DFT results

Compound  Space group  Case  Functional  Remark  Result
an isolated pair of neutral K and Bi atoms  -  lowest electronic state found, positive if the Bi end is positive  scalar-relativistic r2SCAN  -  dipole moment (0.3 Å apart) 3.49 D; dipole moment (0.35 Å apart) 3.50 D; dipole moment (0.4 Å apart) 0.39 D; dipole moment (0.45 Å apart) -2.06 D; dipole moment (0.5 Å apart) -2.56 D; dipole moment (0.6 Å apart) -3.67 D
a-SiBCN containing 8 at.% H (Si28B24N54C8H10 cell)  -  reaction B-C + H2O → B-OH + H-C of one molecule with one B-C bond, at one 1.42 Å bond picked for a low transition state, with the attacked B bonded to 1 N and 1 C, and the leaving C to 1 B and 2 Si at angles of 117° and 125° to the bond  PBE0-D3(BJ) on r2SCAN+rVV10 geometries  the glass is a bond-switching model; this glass's gap and easiest reactions may be those of defects  computed gap of the cell at Γ (before the molecule comes) 4.09 eV
single-layer h-BN (no substrate) with C_B next to V_N  -  -  r2SCAN+rVV10  an unsure charge correction; such values missed their lab check  transition level above valence band (-1/-2) 5.62 eV; transition level relative to the vacuum level (-1/-2) -0.42 eV
scission of surface-bound CHCCHC into surface-bound CCHC and CH on Ir(111)  -  -  rev-vdW-DF2  not checked against measurements  reaction energy (each species adsorbed separately) -0.05 eV
InAl7N8  Cm  Ru_In, chemically ordered alloy  r2SCAN with HSE06 band edges  less sure for a partly filled d or f shell; the host's gap may be too narrow  transition level above valence band (+2/+1) 1.08 eV; transition level below conduction band (+2/+1) 3.45 eV; transition level above valence band (+1/0) 2.98 eV; transition level below conduction band (+1/0) 1.55 eV; transition level above valence band (0/-1) 3.53 eV; transition level below conduction band (0/-1) 1.00 eV
diamond cubic Si  Fd-3m  interstitial As, charge 0, spin 1/2, about Cs symmetry, nucleus: Si with 4 Si at 2.31 to 2.38 Å, 2.83 Å from the atom with the most spin, mean of 2 alike  hybrid DFT (HSE06)  the isotropic part lacks core polarization  isotropic ²⁹Si hyperfine coupling a -25.3 MHz; axial ²⁹Si hyperfine coupling b (A∥ = a + 2b) -1.48 MHz
α-quartz SiO2  P3221  Cr on Si's site, net spin 2 μB at charge 0 and 3 μB at charge -1  hybrid DFT (HSE06)  -  mass-weighted displacement ΔQ between the charge states (0/-1) 3.91 amu^½ Å; largest displacement of an atom between the charge states (0/-1) 0.36 Å
Al(CH3CH(CH2)CH3)F2 on the Al/Rh-terminated RhAl(110) surface  -  -  detailed balance with unit sticking on optB88-vdW//rev-vdW-DF2  the same calculation in rev-vdW-DF2 missed its lab check on binding energies  log10 of the desorption rate constant in s⁻¹ (200 °C) -3.8; log10 of the desorption rate constant in s⁻¹ (300 °C) 0.0; log10 of the desorption rate constant in s⁻¹ (400 °C) 2.7
L21 Ni2CuSn  -  after r2SCAN structural relaxation  r2SCAN + Boltzmann transport with a constant mean free path  this method missed its lab check; the lattice has imaginary phonons at 295 K in one or more functionals; the bands' parts of the mean Hall coefficient nearly cancel, so unequal scattering could change even its sign  ordinary weak-field Hall coefficient at 295 K (negative if electron-like) 0.090 ×10⁻¹⁰ m³/C
the reaction NH3* + Br* → NH2* + HBr* on Mo(321)  -  -  RPBE//rev-vdW-DF2  only an estimate, as no saddle converged  activation barrier from the separately adsorbed reactants 1.59 eV
amorphous InGaZnO4 with a low mass density of 5.24 g cm⁻³  -  O atom (bonded to 1 In, 1 Ga and 1 Zn; 3.44 Å from the defect) at an O vacancy holding one H (charge +1; as H on metal; the missing O was bonded to 2 Ga and 2 Zn; nearest metals Ga at 1.8 Å, Ga at 1.9 Å, Zn at 2.6 Å, Zn at 3.3 Å and Zn at 3.6 Å)  HSE06 on r2SCAN geometries  such values missed their lab check; a learned potential made the glass  quadrupole coupling C_Q of ¹⁷O 4.56 MHz
Al2O3(1-102) (α phase, hydroxylated, terminal OH: 4.1 nm⁻², bridging OH: 4.1 nm⁻²)  -  Cl atom (in Cl3Hf; bonded to Hf, and to Al of the surface; accepting an H bond from O; one of 2 alike) of the adsorbed product of the step O-H* + HfCl4 → O-HfCl3* + HCl, areal coverage of 0.82 per square nanometer  HSE06 ΔSCF on r2SCAN+rVV10 geometries  not checked against measurements; the product may have lower forms  core-level Cl 2p3/2 binding-energy shift (relative to Cl bonded to Hf in gaseous HfCl4) -1.99 eV